rev-vdW-DF2 with spin-orbit coupling gives monolayer WSe2 on bilayer MoSe2 in the AbA BaB AbA stacking configuration (stacking notation starts at the bottom, capitals mark anions, common in-plane lattice imposed on the layers) (remark: not checked against measurements) a VB edge position at K relative to E_vac on the upper side of -5.092 eV, a share of the VBM partial charge density in layer 1 from the bottom of 0.00 %, a share of the VBM partial charge density in layer 2 from the bottom of 2 %, a share of the VBM partial charge density in layer 3 from the bottom of 98 %, a CBM energy at 0.56 of the distance from Γ to K, referenced to the top-surface vacuum level of -4.205 eV and a fraction of the CBM state localized on layer 1 from the bottom of 35 %.
HSE06 predicts that the In_Si–Al_Si center in silicon (charge -1, spin 1/2, about C3v symmetry, nucleus: Si with 4 Si at 2.35 to 2.36 Å, 7.92 Å from the atom with the most spin, mean of 3 alike) has a spin density integrated over the atom's Voronoi cell of 0.013 electrons, a PAW-sphere s spin population of the atom of 0.001 electrons, a PAW-sphere p spin population of the atom of 0.005 electrons and a Nd↑ − Nd↓ in the atom's PAW sphere of 0.001 electrons.
RPBE//rev-vdW-DF2 predicts that adsorbed NH3 on Co/Si-terminated CoSi2(110) (remark: the same calculation in rev-vdW-DF2 missed its lab check on binding energies) has a ΔG_ads (harmonic approximation, 200 °C, 10 Pa) of 0.50 eV, a ΔG_ads (harmonic approximation, 300 °C, 10 Pa) of 0.72 eV and a ΔG_ads (harmonic approximation, 400 °C, 10 Pa) of 0.93 eV.
HSE06 on r2SCAN geometries predicts that a Ga atom (bonded to 4 O at 1.81 to 1.88 Å) in amorphous mixed oxide of indium, gallium and zinc in the atomic proportions 10:1:1 (no defects, quench #1) (remark: such values missed their lab check; a learned potential made the glass; the sign means little, as η is near 1) has a C_Q (e²qQ/h) of ⁷¹Ga of 15.5 MHz.